r2SCAN+rVV10//rev-vdW-DF2 predicts that atomic O adsorbed on Ru(0001) precovered with 1.3 chd per nm² (1.59 nm² cell, chd: 1,3-cyclohexadiene) (remark: the same calculation in rev-vdW-DF2 missed its lab check on clean surfaces; the search may have missed a lower arrangement of the layer; the clean surface's cell may differ in width) has an adsorption energy relative to that on the clean surface (positive = destabilized) of 0.02 eV.